{"compound": "CdZn4S3Te2", "space_group": "R3m", "system": "+1.5% biaxial strain in the (11-20) plane, other dimensions held", "method": "PET-OMAD-S (machine-learned potential)", "E(ε) − E(0) [meV atom⁻¹]": 4.433, "average in-plane normal stress (+ tensile, − compressive) [GPa]": 1.939}
{"compound": "rhombohedral GeBiTe3", "space_group": "No. 148", "system": "+3% [1-100] uniaxial strain", "method": "r2SCAN+D3(BJ)", "E(ε) − E(0) [meV atom⁻¹]": 4.100, "uniaxial stress (tension positive) [GPa]": 1.275}
{"compound": "InAlSb2", "space_group": "R3m", "system": "+0.75% biaxial strain in the (0001) plane", "method": "LDA", "E(ε) − E(0) [meV atom⁻¹]": 1.185, "average in-plane normal stress (+ tensile, − compressive) [GPa]": 0.788}
{"compound": "rhombohedral Mg4HgS2Se3", "space_group": "No. 160", "system": "+3.6% [11-20]/[0001] shear strain", "method": "r2SCAN", "E(ε) − E(0) [meV atom⁻¹]": 1.579, "shear stress τ [GPa]": 0.554}
{"compound": "monoclinic In2GaAlP3Sb", "space_group": "No. 8", "system": "+2% (001) biaxial strain", "method": "PBEsol", "E(ε) − E(0) [meV atom⁻¹]": 5.584, "average in-plane normal stress (+ tensile, − compressive) [GPa]": 1.772}
{"compound": "tetragonal Ti3Pt4", "space_group": "No. 139", "system": "-1.6% [100] uniaxial strain", "method": "MEAM (force field)", "E(ε) − E(0) [meV atom⁻¹]": 0.461, "uniaxial stress (tension positive) [GPa]": -0.513}
{"compound": "ZnSiN2", "space_group": "R-3m", "system": "-0.5% uniaxial strain along [11-20]", "method": "r2SCAN", "E(ε) − E(0) [meV atom⁻¹]": 0.334, "uniaxial stress (tension positive) [GPa]": -2.412}
{"compound": "skippenite (Bi2Se2Te)", "system": "-1.5% (0001) biaxial strain", "method": "GFN1-xTB (tight binding)", "E(ε) − E(0) [meV atom⁻¹]": 2.461, "average in-plane normal stress (+ tensile, − compressive) [GPa]": -0.980}
{"compound": "LiC2O2", "space_group": "C2/m", "system": "+2% biaxial strain in the (010) plane, other dimensions held", "method": "mBEEF", "E(ε) − E(0) [meV atom⁻¹]": 1.875, "average in-plane normal stress (+ tensile, − compressive) [GPa]": 2.600}
{"compound": "orthorhombic Ga3NP2", "space_group": "No. 44", "system": "-0.8% (001) biaxial strain", "method": "PBEsol", "E(ε) − E(0) [meV atom⁻¹]": 1.121, "average in-plane normal stress (+ tensile, − compressive) [GPa]": -1.308}
{"compound": "rhombohedral KNa2Au3SbP", "space_group": "No. 160", "system": "-1.6% (0001) biaxial strain", "method": "PET-OMat-S (machine-learned potential)", "E(ε) − E(0) [meV atom⁻¹]": 1.882, "average in-plane normal stress (+ tensile, − compressive) [GPa]": -0.736}
{"compound": "rhombohedral YSc5AlN7", "space_group": "No. 160", "system": "-1% [1-100] uniaxial strain", "method": "MACE-MPA-0 (machine-learned potential)", "E(ε) − E(0) [meV atom⁻¹]": 1.226, "uniaxial stress (tension positive) [GPa]": -3.434}
{"compound": "rhombohedral ZnHgTi2O6", "space_group": "No. 146", "system": "-1.2% [0001] uniaxial strain", "method": "SCAN+rVV10", "E(ε) − E(0) [meV atom⁻¹]": 0.934, "uniaxial stress (tension positive) [GPa]": -2.151}
{"compound": "rhombohedral In4Ga3P3As4", "space_group": "No. 160", "system": "-1.5% [0001] uniaxial strain", "method": "r2SCAN", "E(ε) − E(0) [meV atom⁻¹]": 2.138, "uniaxial stress (tension positive) [GPa]": -1.832}
{"compound": "zinc-blende BeSe", "space_group": "No. 216", "system": "-2.4% (111) biaxial strain", "method": "GFN1-xTB (tight binding)", "E(ε) − E(0) [meV atom⁻¹]": 14.70, "average in-plane normal stress (+ tensile, − compressive) [GPa]": -6.055}
{"compound": "spinel MgV2O4", "system": "+1.6% strain along [001], no Poisson relaxation", "method": "SevenNet-0 (machine-learned potential)", "remark": "not the ground state", "E(ε) − E(0) [meV atom⁻¹]": 1.137, "uniaxial stress (tension positive) [GPa]": 2.035}
{"compound": "BiGaO3", "space_group": "Cm", "system": "-1% biaxial strain in the (001) plane", "method": "PBEsol", "E(ε) − E(0) [meV atom⁻¹]": 1.990, "average in-plane normal stress (+ tensile, − compressive) [GPa]": -2.374}
{"compound": "wurtz-stannite Ag2ZnSiS4", "system": "+1% (001) biaxial strain", "method": "PBEsol+D3", "E(ε) − E(0) [meV atom⁻¹]": 1.422, "average in-plane normal stress (+ tensile, − compressive) [GPa]": 1.165}
{"compound": "GaAl3As2PSb", "space_group": "Pm", "system": "+0.5% biaxial strain in the (001) plane", "method": "GFN1-xTB (tight binding)", "E(ε) − E(0) [meV atom⁻¹]": 0.466, "average in-plane normal stress (+ tensile, − compressive) [GPa]": 0.633}
{"compound": "rhombohedral InTe", "space_group": "No. 166", "system": "-1.6% (0001) biaxial strain", "method": "r2SCAN+D3(BJ)", "E(ε) − E(0) [meV atom⁻¹]": 3.989, "average in-plane normal stress (+ tensile, − compressive) [GPa]": -1.119}
{"compound": "zinc-blende GaN", "space_group": "F-43m", "system": "-1% biaxial strain in the (110) plane", "method": "PBEsol+D3(BJ)", "E(ε) − E(0) [meV atom⁻¹]": 3.307, "average in-plane normal stress (+ tensile, − compressive) [GPa]": -4.155}
{"compound": "tetragonal Pb4SSe2Te", "space_group": "No. 123", "system": "-0.5% (001) biaxial strain", "method": "LDA", "E(ε) − E(0) [meV atom⁻¹]": 0.709, "average in-plane normal stress (+ tensile, − compressive) [GPa]": -0.832}
{"compound": "rhombohedral MgCd2WO6", "space_group": "No. 146", "system": "+3% [0001]/[11-20] shear strain", "method": "PET-MAD-S 1.6 (machine-learned potential)", "E(ε) − E(0) [meV atom⁻¹]": 2.150, "shear stress τ [GPa]": 2.013}
{"compound": "trigonal Hf3Pt2SSe9", "space_group": "No. 156", "system": "+0.5% [1-100] uniaxial strain", "method": "r2SCAN+rVV10", "E(ε) − E(0) [meV atom⁻¹]": 0.234, "uniaxial stress (tension positive) [GPa]": 0.645}
{"compound": "rhombohedral Cd5STe4", "space_group": "No. 160", "system": "+1.6% [1-100] uniaxial strain", "method": "PBEsol", "E(ε) − E(0) [meV atom⁻¹]": 1.044, "uniaxial stress (tension positive) [GPa]": 0.657}
{"compound": "hexagonal Cu3Sn", "space_group": "No. 194", "system": "-2% (0001) biaxial strain", "method": "PET-OMAD-S (machine-learned potential)", "E(ε) − E(0) [meV atom⁻¹]": 4.993, "average in-plane normal stress (+ tensile, − compressive) [GPa]": -3.104}
{"compound": "hexagonal MoIr3", "space_group": "No. 194", "system": "(11-20) plane strained biaxially by +2.4%, remaining dimensions unchanged", "method": "PET-MAD-S 1.6 (machine-learned potential)", "E(ε) − E(0) [meV atom⁻¹]": 33.17, "average in-plane normal stress (+ tensile, − compressive) [GPa]": 14.52}
{"compound": "monoclinic CsKH2S2", "space_group": "No. 6", "system": "(100) plane strained biaxially by +2%, remaining dimensions unchanged", "method": "optB88-vdW", "E(ε) − E(0) [meV atom⁻¹]": 2.610, "average in-plane normal stress (+ tensile, − compressive) [GPa]": 0.737}
{"compound": "trigonal Pb3Sn3S4Se2", "space_group": "No. 156", "system": "+2% [0001] uniaxial strain", "method": "LDA", "E(ε) − E(0) [meV atom⁻¹]": 1.519, "uniaxial stress (tension positive) [GPa]": 0.932}
{"compound": "orthorhombic ScIn2AlN4", "space_group": "No. 65", "system": "-3% [001] uniaxial strain", "method": "PET-MAD-S 1.6 (machine-learned potential)", "E(ε) − E(0) [meV atom⁻¹]": 11.23, "uniaxial stress (tension positive) [GPa]": -11.02}
{"compound": "cubic LiCaCoH6", "space_group": "No. 216", "system": "-2% (110) biaxial strain", "method": "MACE-MPA-0 (machine-learned potential)", "E(ε) − E(0) [meV atom⁻¹]": 2.169, "average in-plane normal stress (+ tensile, − compressive) [GPa]": -2.048}
{"compound": "trigonal Ni2Ga2Al", "space_group": "No. 164", "system": "+1% (0001) biaxial strain", "method": "HSE06", "remark": "doubtful", "E(ε) − E(0) [meV atom⁻¹]": 2.594}